When the V_Si–Cl complex in hexagonal Ti5Si3 (space group P63/mcm, #193) (Cl with 9 Ti and 2 Si neighbors) is calculated with DFT-r2SCAN (remark: not checked against measurements), the binding energy of interstitial chlorine to the vacancy excluding ZPE (positive for attraction) is 0.95 eV and the binding energy E_b between the vacancy and the Cl interstitial (zero-point vibrations included, positive if binding is favourable) is 0.97 eV.

When the V_Al–Cl complex in tetragonal TiAl (space group P4/mmm, #123) (Cl with 4 Ti and 4 Al neighbors) is calculated with r2SCAN+rVV10 on rescaled r2SCAN geometries (remark: not checked against measurements; run without spin, though r2SCAN would give the crystal moments), the binding energy of interstitial chlorine to the vacancy excluding ZPE (positive for attraction) is 3.51 eV and the E_b(Cl–vacancy) for interstitial Cl (positive = bound, incl. r²SCAN ZPE) is 3.54 eV.

When the V_Ti–Cl complex in hexagonal Ti2AlN (space group P63/mmc, #194) (3-fold Ti-coordinated Cl, one Al atom transferred from the Al to the Ti sublattice) is calculated with PBEsol on rescaled r2SCAN geometries (remark: not checked against measurements), the binding energy of interstitial chlorine to the vacancy excluding ZPE (positive for attraction) is 2.84 eV and the E_b(Cl–vacancy) for interstitial Cl (positive = bound, incl. r²SCAN ZPE) is 2.85 eV.